Simulation summary

r2SCAN with spin–orbit coupling run on hexagonal NbMoCo6 (space group P-6m2, hexagonal) finished: MAE per unit volume = -0.34 MJ/m³, magneto-crystalline anisotropy energy E_MCA = -0.033 meV per magnetic atom
r2SCAN+rVV10 run on NbP(001) [I4_1md] on top of Mg2NF(001) [I4_1/amd] finished: shortest interatomic distance across the interface = 2.75 Å, interface dipole (ID) = 0.76 eV
r2SCAN meta-GGA run on monoclinic PdAuGa2 (space group P2_1/m, monoclinic), 197Au Mössbauer spectrum finished: Mössbauer quadrupole splitting of gold = -0.74 mm/s, Au-site Vzz = -6.41 ×10²¹ V/m², ηQ(Au) = 0.76
r2SCAN with spin–orbit coupling run on cubic TaNbMnFe (space group F-43m, cubic) finished: orbital moment per Mn atom (M ∥ c) = -0.004 μ_B
r2SCAN with HSE06 band edges run on monoclinic ZrGe2O6 (space group C2/c, monoclinic), Sb on the Ge site (Sb_Ge), growth conditions most conducive to defect formation finished: defect formation energy of the +1 charge state for EF at the valence band edge = -1.96 eV, defect formation energy of the 0 charge state for EF at the valence band edge = 1.94 eV, defect formation energy of the -1 charge state for EF at the valence band edge = 4.86 eV
r2SCAN with spin–orbit coupling run on trigonal VCrRu (space group P3m1, trigonal) finished: MAE per unit volume = -0.075 MJ/m³, magneto-crystalline anisotropy energy E_MCA = -0.0093 meV per magnetic atom
r2SCAN meta-GGA run on tetragonal Sr2Ag3AuGa4 (space group P-4m2, tetragonal), 197Au Mössbauer spectrum finished: Mössbauer quadrupole splitting of gold = 0.63 mm/s, Au-site Vzz = 5.92 ×10²¹ V/m², ηQ(Au) = 0.00
GW (G0W0 from r2SCAN) run on tetragonal Ag2HgGeS4 (space group I-42m, tetragonal) finished: calculated bandgap = 1.33 eV
HSE06 hybrid DFT run on monoclinic AgZn2GaSe4 (space group Pm, monoclinic), Se vacancy (V_Se), Wyckoff site 1a, x = 0.14, y = 0, z = 0.34 (remark: further charges may be stable) finished: transition level ε(+2/0) measured from the VBM = 0.26 eV, transition level ε(+2/0) measured down from the CBM = 0.30 eV
r2SCAN meta-GGA run on a-Fe68Ni12B12C8 (at.%) (remark: a learned potential made the glass) finished: tensile modulus = 140.241 GPa
r2SCAN meta-GGA run on amorphous Ti0.7Ta0.3O1.56N0.39 on GaSb (remark: a learned potential made the glass; this method failed its lab check) finished: mass density of the insulator = 4.847 g/cm^3, electronic dielectric constant of the gate insulator = 5.199
HSE06 with spin–orbit coupling run on C14H16N2O8Zn (space group P-1), holes finished: (S²σ/τ)_max at T = 900 K = 53 ×10¹⁰ W/(m K² s)
HSE06 with spin–orbit coupling run on trigonal W3Se2S4 (space group P3m1, trigonal), hole transport finished: (S²σ/τ)_max at room temperature = 2.7 ×10¹⁰ W/(m K² s), (S²σ/τ)_max at T = 600 K = 5.7 ×10¹⁰ W/(m K² s), (S²σ/τ)_max at T = 900 K = 13 ×10¹⁰ W/(m K² s)
r2SCAN with spin–orbit coupling run on monoclinic Ba4Bi3SbO12 (space group C2/m, monoclinic) (remark: The undoped crystal's own electrons and holes change the coefficient by 10 μV/K or more up to 10¹⁸ per cm³ at 900 K, and the second set's often at heavier doping and lower temperature too. Those values hang on the gap, and on giving electrons and holes the same relaxation time. r2SCAN usually makes a gap too narrow. HSE06 gives these bands a gap of 1.33 eV) finished: intrinsic Seebeck coefficient at 900 K = -3 μV K⁻¹
r2SCAN with HSE06 band edges run on V3Sn contact to InGaAs2(001) (remark: this method failed its lab check) finished: n-type barrier height = -0.01 eV
r2SCAN meta-GGA run on orthorhombic LaAu (space group Pnma, orthorhombic), 197Au Mössbauer spectrum finished: Mössbauer quadrupole splitting of gold = 1.73 mm/s, Au-site Vzz = 15.0 ×10²¹ V/m², ηQ(Au) = 0.74